clean Cu(111), reaction HfCp2Me2 → HfC11H13* + CH3* (HfCp2Me2 = bis(cyclopentadienyl)dimethylhafnium) at a full inhibitor layer of pyridine (bound by pyridine → C5H4N* + ½ H2; 4.7 per nm²), less one molecule per cell,, in-plane cell area 1.48 nm², pressure of the gas 10 Pa by transition-state theory on rev-vdW-DF2//r2SCAN+rVV10 (remark: not checked against measurements; a surface atom is drawn up, over an unknown barrier; from a constrained structure, not a true saddle; the final products' energy is unknown; with estimated vibrations) → log10 of the net rate per site in s⁻¹, ignoring competing reactions (150 °C) -41.1, log10 of the net rate per site in s⁻¹, ignoring competing reactions (250 °C) -33.6, log10 of the net rate per site in s⁻¹, ignoring competing reactions (350 °C) -28.5
clean W(110), reaction [C7H17NO2Si]H* + Hf(NMe2)4 → [C7H17NO2Si]Hf(NMe2)3* + HNMe2 (Hf(NMe2)4 = tetrakis(dimethylamido)hafnium) at a full inhibitor layer of (3-aminopropyl)triethoxysilane (bound by APTES → SiC7H18NO2* + C2H5O*; 1.3 per nm²), 1.48 nm² supercell by rev-vdW-DF2//r2SCAN+rVV10 (remark: not checked against measurements; the reference layer relaxed to a lower form) → transition-state energy (relative to the separated reactants) 0.27 eV, reaction energy (from the separated reactants to the adsorbed products) -0.29 eV, reaction energy (from the separated reactants to the separated products) 0.27 eV